Relaxed structures from a DFT study of the aqueous cleavage of the Si-Si bond of Si(OH)3-Si(GeH3)3 (a cluster model of SiGe) by F⁻; 3 further explicit waters

They can include metastable forms and fragments. Learned potentials proposed many of the starting structures.

The reactants' complex (1 F, 3 Ge, 18 H, 6 O and 2 Si atoms, charge -1, singlet), relaxed in B3LYP-D4 in a continuum of water:
30
pbc="F F F"
O 0.186 1.588 0.351
Si -0.482 0.246 -0.317
O -1.267 -0.634 0.841
O -1.587 0.632 -1.472
Si 1.217 -1.028 -1.279
Ge 2.657 0.306 -2.64
Ge 0.319 -2.83 -2.565
Ge 2.462 -1.918 0.561
F -0.385 2.118 2.77
O -3.451 2.296 -0.422
O -2.925 2.28 2.258
O -0.039 -0.404 3.259
H -0.029 1.83 1.306
H -0.835 -0.669 1.733
H -2.306 1.249 -1.165
H 1.882 0.928 -3.822
H 3.278 1.458 -1.82
H 3.812 -0.537 -3.223
H -0.465 -2.299 -3.784
H -0.646 -3.682 -1.713
H 1.435 -3.76 -3.089
H 2.808 -0.805 1.576
H 1.637 -2.988 1.311
H 3.783 -2.573 0.104
H -3.251 2.312 0.551
H -3.323 3.209 -0.72
H -1.952 2.213 2.481
H -3.322 1.477 2.627
H -0.111 0.588 3.174
H 0.9 -0.604 3.128

The products' complex (1 F, 3 Ge, 18 H, 6 O and 2 Si atoms, charge -1, singlet), relaxed in B3LYP-D4 in a continuum of water:
30
pbc="F F F"
O -0.775 1.889 2.101
Si -0.267 0.542 2.738
O 1.341 0.293 2.439
O -1.104 -0.825 2.395
Si 0.676 -0.578 -1.083
Ge 2.841 0.318 -1.536
Ge 0.862 -2.68 0.035
Ge -0.598 -0.881 -3.08
F -0.356 0.599 4.373
O 0.88 3.368 0.628
O -2.621 1.917 0.241
O -2.887 -0.781 0.344
H -0.055 0.394 -0.237
H 1.658 -0.622 2.465
H -1.71 -0.84 1.61
H 3.68 0.405 -0.243
H 2.734 1.739 -2.132
H 3.604 -0.567 -2.543
H -0.524 -3.288 0.334
H 1.625 -3.671 -0.872
H 1.64 -2.569 1.363
H -0.773 0.445 -3.851
H 0.078 -1.898 -4.024
H -2.006 -1.418 -2.735
H 0.284 2.78 1.178
H 1.331 2.765 0.02
H -1.901 1.928 0.95
H -2.183 2.225 -0.566
H -2.626 -1.191 -0.495
H -2.847 0.198 0.18

An intermediate (1 F, 3 Ge, 18 H, 6 O and 2 Si atoms, charge -1, singlet), relaxed in B3LYP-D4 in a continuum of water:
30
pbc="F F F"
O -1.797 1.221 -1.288
Si -0.718 1.535 -0.025
O -1.916 0.946 1.113
O -0.672 3.046 0.717
Si 0.929 -0.058 0.526
Ge 0.826 -0.71 2.826
Ge 3.148 0.725 0.112
Ge 0.686 -2.084 -0.727
F 0.447 2.185 -1.278
O -3.094 -1.246 -1.528
O -2.777 -1.609 1.247
O 1.063 0.827 -3.549
H -1.43 1.426 -2.16
H -1.73 1.207 2.026
H -0.038 3.651 0.305
H -0.378 -1.637 3.112
H 2.099 -1.467 3.271
H 0.682 0.519 3.756
H 3.46 0.823 -1.398
H 3.372 2.132 0.716
H 4.215 -0.207 0.736
H 1.975 -2.938 -0.658
H -0.468 -2.96 -0.191
H 0.402 -1.82 -2.224
H -3.042 -1.538 -0.592
H -2.654 -0.367 -1.499
H -1.996 -2.152 1.436
H -2.43 -0.677 1.229
H 0.876 1.329 -2.727
H 0.961 -0.1 -3.284

An intermediate (1 F, 3 Ge, 18 H, 6 O and 2 Si atoms, charge -1, singlet), relaxed in B3LYP-D4 in a continuum of water:
30
pbc="F F F"
O -3.153 -1.435 -0.842
Si -1.924 -2.306 -0.249
O -0.779 -2.51 -1.375
O -1.334 -1.775 1.179
Si 0.099 1.065 0.651
Ge 2.055 1.561 1.97
Ge 1.218 1.019 -1.486
Ge -0.8 3.292 0.456
F -2.586 -3.731 0.116
O 1.765 -2.751 -0.643
O -2.615 0.831 -2.167
O 1.283 -2.52 2.053
H -2.955 -0.585 -1.323
H 0.178 -2.623 -1.102
H -0.961 -0.831 1.127
H 1.704 2.05 3.406
H 3.06 2.623 1.43
H 2.92 0.284 2.198
H 0.263 0.706 -2.68
H 1.959 2.317 -1.928
H 2.311 -0.088 -1.589
H -2.011 3.344 -0.526
H 0.154 4.415 -0.053
H -1.373 3.834 1.797
H 1.705 -2.671 0.342
H 2.159 -1.912 -0.935
H -1.691 0.788 -2.468
H -2.638 1.61 -1.586
H 0.335 -2.332 1.886
H 1.653 -1.669 2.341

A reactant or product on its own (3 Ge, 12 H, 3 O and 2 Si atoms, singlet), relaxed in B3LYP-D4 in a continuum of water:
20
pbc="F F F"
O 0.685 -2.444 1.155
Si 1.19 -0.873 1.111
O 2.767 -0.754 0.64
O 1.292 -0.22 2.624
Si -0.295 0.252 -0.286
Ge -2.52 -0.065 0.53
Ge 0.277 2.573 -0.253
Ge -0.091 -0.61 -2.506
H 1.183 -3.085 1.688
H 3.009 -1.1 -0.233
H 0.48 -0.151 3.148
H -2.921 -1.553 0.449
H -2.626 0.385 2.003
H -3.529 0.755 -0.3
H 1.73 2.781 -0.73
H 0.15 3.146 1.174
H -0.656 3.377 -1.182
H -1.044 0.13 -3.468
H -0.436 -2.113 -2.544
H 1.353 -0.431 -3.022
